DFT results

ZnO, Sr substitutional on Zn (SrZn), neutral defects, 1 × 10²⁰ cm⁻³, directionally averaged | PBEsol (partly with r²SCAN force constants) + T-matrix and Boltzmann transport (remark: the same calculation in r2SCAN missed its lab check) | lattice thermal conductivity at 300 K (free paths limited by boundaries to 20 nm): 8.80 W/(m K) | lattice thermal conductivity at 300 K (free paths limited by boundaries to 100 nm): 15.2 W/(m K) | lattice thermal conductivity at 300 K (free paths limited by boundaries to 1000 nm): 21.9 W/(m K)
Ga DB backed by three As atoms near the GaAs(110)/HfO2 interface, 1.0 Å into the GaAs from interface 2, the lower (110) face of GaAs against HfO2, total charge 0, reaction: Ga• + NH3 → Ga-NH2 + H | DFT-r2SCAN (remark: one path at one site in one model; the released atom ends up bonded, not free; not checked against measurements) | energy of the transition state relative to the neutral dangling bond alone and NH3 in the gas: 0.97 eV | energy of the final state relative to the neutral dangling bond alone and NH3 in the gas: 0.03 eV
Si (Fd-3m), Au_i at the core of the undissociated screw dislocation, Burgers vector 1/2⟨110⟩, line along ⟨110⟩, core structure: glide set, reconstructed with a double period, one defect per 15.4 Å of line | DFT-r2SCAN | distance from Au to its nearest atom (at the core, charge +1): 2.40 Å | Löwdin charge of Au (at the core, charge +1): 0.56 e | distance of its best site from the core's centre (charge +1): 0.5 Å | excess Voronoi volume of its best site in the clean core (charge +1): 4.7 %
amorphous In-Ga oxide (In:Ga = 1:1), O atom (bonded to 4 In and 1 Ga; 3.23 Å from the defect) at an O vacancy holding one H (charge -1; as H on metal; the missing O was bonded to 1 In and 2 Ga; nearest metals Ga at 1.6 Å, Ga at 1.6 Å, In at 2.3 Å, In at 3.4 Å and Ga at 3.6 Å) | DFT-r2SCAN (remark: not checked against measurements; a learned potential made the glass; metals trap two of the electrons, and in HSE06 such forms are almost never as stable as charge +1; without the cell's charged background, about 0.2 eV higher per unit of positive charge; with the core hole its sign may differ) | initial-state O 1s binding-energy shift (relative to its element's mean in the defect-free film): -0.37 eV | initial-state O 1s binding-energy shift (relative to the same atom without the defect): -0.04 eV
single O atom inserted into amorphous Mo36Si18N46, single amorphous cell, rate-limiting saddle of the minimum-barrier percolation path, nearby Mo at 1.91, 1.98, 2.03 and 2.04 Å, without ZPE correction | PBEsol on rescaled r²SCAN geometries (remark: not checked against measurements; the glass itself settled at a saddle, which makes this unsure; a most stable site has a host atom moved to another place, and a lower one may have been missed; for H in metallic glasses such barriers are mostly above the measured ones; a learned potential made the glass) | activation energy of diffusion: 3.24 eV
extra O atom at an interstitial site near the amorphous ZrO2/amorphous Al2O3 interface, 0.9 Å into amorphous Al2O3 from interface 1, bonded to 2 Al + 1 Zr at charge +2 and to 3 Al at charge -2, E_F at the VBM of amorphous ZrO2, relative to O2 molecules | HISS (remark: one site in one model; the defect moves or rebonds away from this site; not checked against measurements) | formation energy (charge +2): -3.29 eV | formation energy (charge 0): 0.05 eV
bare TaN(100) in the cubic structure following hydrogen adsorption, 1.3 × 10¹⁴ cm⁻² H added, A = 0.77 nm² per surface cell | r²SCAN+rVV10 (remark: the starting surface has a lower form) | work function: 3.58 eV | change in work function from the unmodified surface: 0.46 eV
diamond-cubic Ge (Fd-3m), interstitial B, charge +1 | PBEsol (partly with r²SCAN force constants) + T-matrix (remark: not checked against measurements; from a small supercell, whose images affect the defect strongly; the host's gap nearly or wholly closes in this functional; the force constants are rough) | lowest resonant phonon-scattering frequency (sharp or broad, from the scattering phase shifts): 3.2 THz
surface reaction TiF4_ads → TiF3_ads + F_ads on C54-type TiSi2(131) terminated by both Si and Ti atoms (axis convention a < b < c) | optB88-vdW//rev-vdW-DF2 (remark: the same calculation in rev-vdW-DF2 missed its lab check; the barrier may be too low, as DFT didn't follow the whole path) | activation barrier from the adsorbed reactant: 0.31 eV | energy of the transition state relative to the gas-phase reactant: -2.37 eV
Si3N4/GaN system (polar GaN orientations), N atom (bonded to 3 Si at 1.70 to 1.85 Å; 1.9 Å from the defect's centre; 3.6 Å into the amorphous Si3N4 from the interface at the N face (000-1) of GaN) at a Si dangling bond (backed by three N) (charge -1; 5.2 Å into the amorphous Si3N4 from the interface at the N face (000-1) of GaN) in a stack | r²SCAN ΔSCF on HSE06 geometries (remark: atoms' shifts narrowly missed their lab check; one small model of the interface) | core-level N 1s binding-energy shift (relative to the same atom without the defect): -1.35 eV
zinc-blende GaAs (F-43m), interstitial Pt, charge +1, spin 1/2, about C1 symmetry, nucleus: Ga with 3 As at 2.40 to 2.57 Å and 1 Pt at 2.43 Å, 3.0 Å from the atom with the most spin | PBEsol on HSE06 geometries (remark: the isotropic part lacks core polarization) | isotropic ⁶⁹Ga hyperfine coupling a: 55.9 MHz | axial ⁶⁹Ga hyperfine coupling b (A∥ = a + 2b): 4.00 MHz
amorphous mixed oxide of indium, gallium and zinc in the atomic proportions 2:3:1, Ga atom (bonded to 4 O; 3.15 Å from the defect) at an O vacancy with one H 4.2 Å away (charge -1; as H on metal; the missing O was bonded to 2 In and 2 Ga; the metals nearest to the vacant site are In at 1.6 Å, Zn at 1.8 Å, Ga at 1.9 Å, Ga at 3.1 Å and Ga at 3.6 Å) | LAK on r²SCAN geometries (remark: such values missed their lab check; a learned potential made the glass; it may ionize in a larger cell; metals trap two of the electrons, and in HSE06 such forms are almost never as stable as charge +1) | quadrupole coupling C_Q of ⁷¹Ga: -22.3 MHz
interstitial H near the interface of SiO2 on relaxed Si0.25Ge0.75(001), 8.6 Å into the Si0.25Ge0.75 from interface 1, bonded to 1 Ge + 1 Si at charge +1, bonded to 1 Si at charge -1 | DFT-HSE06 (remark: one site in one model; this method missed its lab check) | isotropic Ge-73 hyperfine coupling of the atom with the most spin (charge state 0): -100.4 MHz
Ti (P63/mmc), dissolved Rh | PBEsol on r²SCAN geometries (remark: the same calculation in r2SCAN missed its lab check on differences between solutes; this route is in doubt) | equilibrium activation energy of diffusion by vacancies, from its most stable site: 2.72 eV
monoclinic ZrO2, Y substitutional on Zr (YZr), μ_tot(q = +1) = 2 μB, μ_tot(q = 0) = 1 μB, q = +1 in a metastable atomic configuration | HISS (remark: the same atoms are lower as another defect; the host also self-traps holes; from an extrapolated curve; such barriers missed their lab check, and real ones can be far lower) | classical capture barrier from the configuration-coordinate curves (hole capture at charge 0): 0.06 eV | Marcus capture barrier (hole capture at charge 0): 0.07 eV
single C atom inserted into amorphous W64B20N16, in one cell, at the highest saddle of the easiest endless path, with nearby atoms B 1.68, W 2.02, W 2.08, W 2.22, W 2.35 Å away, without zero-point energy | PBEsol on rescaled r²SCAN geometries (remark: not checked against measurements; a site's energy may be too low, if the glass itself settled; a most stable site has a host atom moved to another place, and a lower one may have been missed; for H in metallic glasses such barriers are mostly above the measured ones; a learned potential made the glass) | activation energy of diffusion: 2.91 eV
amorphous mixed oxide of indium, gallium and zinc in the atomic proportions 2:1:3, O atom (bonded to 1 In, 2 Ga and 1 Zn; 3.05 Å from the defect) at interstitial H (charge -1; as a hydroxyl; nearest metals Zn at 2.3 Å, In at 2.5 Å, Zn at 2.6 Å, In at 2.8 Å and In at 2.8 Å) | LAK on r²SCAN geometries (remark: such values missed their lab check; a learned potential made the glass; it may ionize in a larger cell; metals trap two of the electrons, and in HSE06 such forms are almost never as stable as charge +1) | quadrupole coupling C_Q of ¹⁷O: 1.83 MHz
pristine GaN(10-10), Si atom (in Cl3Si; bonded to 3 Cl, and to N of the surface) of reacted SiCl4 (split into Cl3Si (on Ga and N) and Cl (on Ga)), 1.01 nm⁻² coverage | PBEsol ΔSCF on r²SCAN+rVV10 geometries (remark: its lab check passed, but had no case like this; other products may be lower) | core-level Si 2p3/2 binding energy (from the vacuum level of the adsorbate-free surface, calibrated to one measured line): 108.07 eV
single interstitial Co atom in a-As2Se3, midgap Fermi level | r²SCAN+rVV10 on r²SCAN geometries (remark: the same calculation in r2SCAN missed its lab check; a learned potential made the glass; the guest binds to a flaw of the glass in some cells) | most stable charge state: 0.00 e
amorphous mixed oxide of indium, gallium and zinc in the atomic proportions 1:4:1, Ga atom (bonded to 4 O; 3.96 Å from the defect) at an O vacancy (charge 0; the missing O was bonded to 3 In and 1 Ga; nearest metals Ga at 1.6 Å, In at 1.8 Å, In at 2.6 Å, In at 2.7 Å and Ga at 3.2 Å) | LAK on r²SCAN geometries (remark: such values missed their lab check; a learned potential made the glass) | quadrupole coupling C_Q of ⁷¹Ga: 26.8 MHz
Pca2₁ HfO2 with 12.5% Ce on the cation sites, biaxially strained (+2%) (001) film, single Hf28Ce4O64 SQS, coherent polarization reversal through the tetragonal structure | DFT-PBEsol (remark: not checked against measurements; the tetragonal structure is distorted) | energy of the reversed state relative to the start, with the dopants left in place: 2.5 meV per formula unit | spontaneous polarization (half the charge switched along c): 42.2 μC/cm²
reaction Sc(acac)3* → Sc(acac)2* + acac* on Al/Sc-terminated Al3Sc(111) precovered with 10.3 Sc per nm², 2.03 nm² cell, acac: acetylacetonate | harmonic transition-state theory on r²SCAN+rVV10//rev-vdW-DF2 (remark: the same calculation in rev-vdW-DF2 missed its lab check on clean surfaces' barriers; the surface itself rearranges; may include the slab's own magnetism; it may split as it lands; the saddle has no imaginary mode on a rigid slab; may be too fast, as any rise to the separated fragments isn't counted) | log10 of the forward rate constant in s⁻¹ (200 °C): 8.3 | log10 of the forward rate constant in s⁻¹ (300 °C): 9.2 | log10 of the forward rate constant in s⁻¹ (400 °C): 9.8
pristine monoclinic HfO2(-111), surface Hf atom (bonded to 5 O, and to O of the adsorbate; 1.1 Å below the adsorbate-free surface's top heavy atom) beside intact adsorbed CF3COOH, 0.76 nm⁻² coverage | r²SCAN ΔSCF on r²SCAN+rVV10 geometries (remark: its lab check passed, but had no case like this; its calibration, in a metal, may not carry over; at best metastable, as a reacted form is lower; a bond of the surface opens; less sure for a transition metal in a compound) | core-level Hf 4f7/2 binding energy (from the vacuum level of the adsorbate-free surface, calibrated to one measured line): 21.53 eV
amorphous mixed oxide of indium, gallium and zinc in the atomic proportions 1:2:1, O atom (bonded to 1 In, 1 Ga and 2 Zn at 1.96 to 2.11 Å), undefected host, quenched structure no. 8 | LAK on r²SCAN geometries (remark: such values missed their lab check; a learned potential made the glass) | quadrupole coupling C_Q of ¹⁷O: -1.00 MHz